{"formula": "C", "sg": "Fd-3m", "case": "In on C's site, charge -1, no free-carrier scattering, 1e20 defects/cm³", "xc": "r2SCAN + T-matrix and Boltzmann transport", "remark": "this method missed its lab check on dopants that give free carriers", "phononic thermal conductivity k_ph at 200 K [W m-1 K-1]": 631, "phononic thermal conductivity k_ph at 400 K [W m-1 K-1]": 433, "phononic thermal conductivity k_ph at 600 K [W m-1 K-1]": 393}
{"formula": "TiAl3-type HfGa3", "case": "r2SCAN-relaxed structure", "xc": "r2SCAN + SOC + Boltzmann transport with a constant mean free path", "remark": "not checked against measurements", "orbital MR (B ⊥ I, Bλ = 100 T nm, three-axis average) [%]": 0.58, "orbital MR (B ⊥ I, Bλ = 1000 T nm, three-axis average) [%]": 25, "orbital LMR at B × MFP = 100 T nm (mean of three axes) [%]": 0.25, "orbital LMR at B × MFP = 1000 T nm (mean of three axes) [%]": 9.6}
{"formula": "single Cd atom on suspended graphene with a hexavacancy (one C6 ring missing) whose 6 rim atoms are each saturated with one H", "case": "at the site where it adsorbs", "xc": "r2SCAN+rVV10", "Q_B(Cd) [e]": 0.07, "Hirshfeld spin population of Cd, N↑ − N↓ [Bohr magnetons]": 0.00, "total magnetisation [Bohr magnetons]": 0, "shortest Cd-H distance [angstrom]": 3.11, "shortest Cd-C distance [angstrom]": 3.71}
{"formula": "β-Si3N4(0001) surface with 6.0 NH2/nm² and 6.0 NH/nm²", "case": "reaction N-H* + N-SiH2I* → (N)2SiH2* + HI (later ligand exchange; following N-H* + SiH2I2 → N-SiH2I* + HI; the grafted Si is bonded to one NH of the surface), 1.50 nm² surface cell", "xc": "r2SCAN+rVV10", "zero-point correction to the activation barrier [eV]": 0.03, "ΔZPE of reaction (to separated products) [eV]": -0.14}